Computed values

At the r2SCAN level, molybdenum on the Ni sublattice at the Σ3 (111)[11̄0] symmetric tilt grain boundary in NiAl with the CsCl structure (solute coverage of 7.04 nm⁻²) shows a shortest Mo-Al distance of 2.61 Å, a shortest Mo-Ni distance of 2.73 Å, a Bader charge of the Mo solute of -1.22 e and an expansion normal to the boundary, relative to the clean one of 0.29 Å.